- AgAuIn2O4 (P-6m2): r²SCAN square root of the per-axis mean-square displacement (MSD) of Ag at 298 K 0.123 Å, square root of the per-axis mean-square displacement (MSD) of Au at 298 K 0.095 Å, square root of the per-axis mean-square displacement (MSD) of In at 298 K 0.079 Å, square root of the per-axis mean-square displacement (MSD) of O at 298 K 0.085 Å
- Cs4Pa3O10 (I4/mmm): r²SCAN square root of the per-axis mean-square displacement (MSD) of Cs at 298 K 0.104 Å, square root of the per-axis mean-square displacement (MSD) of Pa at 298 K 0.062 Å, square root of the per-axis mean-square displacement (MSD) of O at 298 K 0.103 Å
- honeycomb layered Na3Co2SbO6: r2SCAN+U square root of the per-axis mean-square displacement (MSD) of Na at 298 K 0.095 Å, square root of the per-axis mean-square displacement (MSD) of Co at 298 K 0.070 Å, square root of the per-axis mean-square displacement (MSD) of Sb at 298 K 0.057 Å, square root of the per-axis mean-square displacement (MSD) of O at 298 K 0.075 Å
- Mn1 O7 P2 (P21, monoclinic): r2SCAN+U square root of the per-axis mean-square displacement (MSD) of Mn at 298 K 0.062 Å, square root of the per-axis mean-square displacement (MSD) of P at 298 K 0.068 Å, square root of the per-axis mean-square displacement (MSD) of O at 298 K 0.092 Å